Simulation summary

- RbAgBr₂ (R-3m): TM mean atomic volume 30 Å³/atom